At the r²SCAN level, S on a Ru site at the Σ9 (221)[1-10] symmetric tilt grain boundary of CsCl-structured RuAl (substitutional at a Ru site 0.9 Å from the GB plane, one solute per 0.80 nm²) (remark: not checked against measurements; the solute relaxes over 1 Å off that site) shows an E_seg relative to a substitutional site in bulk RuAl (negative if bound) of -1.92 eV.
According to GGA-PBEsol, Al on the Ru site at the coincidence interface between RuAl(110) and Si-terminated 3C-SiC(111) (interface area per antisite atom 1.64 nm², commensurate at 13:20 surface cells, 16.1° twist, SiC strains 0.8% / -1.3%) (remark: not checked against measurements; an idealized interface, with no sites tried inside the SiC) has a solute segregation energy to the energetically preferred site from a substitutional site in bulk RuAl (negative if bound) of -0.53 eV.